Crystal & Symmetry & lab value & Theory & Formation energy [eV per atom] \\
\hline
CuTc2O8 & P-1 & - & r2SCAN+rVV10 & -1.34 \\
Ba2Nb3WO12 & R-3m & - & r2SCAN+U & -2.93 \\
Ni2Zn & P-3m1 & - & r2SCAN & -0.12 \\
LaIrAuAl5 & Imm2 & - & r2SCAN & -0.73 \\
strontium tantalum oxynitride & Cc & - & r2SCAN & -2.68 \\
Ca2YGa8 & Immm & - & r2SCAN & -0.56 \\
LiSr$_2$InBr$_6$ & R3 & - & r2SCAN+rVV10 & -1.87 \\
Sc2Pt2Bi & P4/mbm & - & r2SCAN & -1.07 \\
Fe$_3$GaB & C2/m & - & r2SCAN & -0.11 \\
In$_5$GaBr$_6$ & C2/m & - & r2SCAN+rVV10 & -0.64 \\
Ba$_5$CaTe$_6$ & C2/m & - & r2SCAN+rVV10 & -2.06 \\
ZnMnSiO5 & P-1 & - & r2SCAN+U & -2.24 \\
V$_6$WCr & Cmmm & - & r2SCAN & 0.01 \\
ZrRh$_6$Si$_4$ & P-6m2 & - & r2SCAN & -0.97 \\
Sr$_3$Ga$_2$SnSi & Imm2 & - & r2SCAN & -0.64 \\
Ti$_3$SeCl$_7$ & P3 & - & r2SCAN+U+rVV10 & -1.79 \\
ordered Sr$_{0.25}$Ca$_{0.75}$Ga & P4/mmm & - & r2SCAN & -0.45 \\
NiPd$_{12}$Pt$_3$ & P4/mmm & - & r2SCAN & -0.01 \\
SrPdRhO6 & P312 & - & r2SCAN & -1.16 \\
HfTi$_4$Ta & C2/m & - & r2SCAN & 0.09 \\
TlFeBr$_5$ & P-1 & - & r2SCAN+U+rVV10 & -0.62 \\
sodium tellurite & P2$_1$/c & formation enthalpy -1003 kJ/mol & r2SCAN & -1.63 \\
Cs$_2$SiSe$_3$ & C2/m & - & r2SCAN+rVV10 & -1.19 \\
C$_4$H$_5$ON$_2$I & P-1 & - & r2SCAN+rVV10 & -0.07 \\